| formula | symmetry | functional | result |
|---|---|---|---|
| GaCdNO | Pca21, #29 | PBEsol | polycrystalline shear wave velocity 2.769 km/s; ΘD (elastic) 390.4 K |
| AgBi3S5 | Cm | r2SCAN | lattice constant a 13.58 Å; unit-cell edge length b 12.11 Å; lattice parameter c 16.57 Å |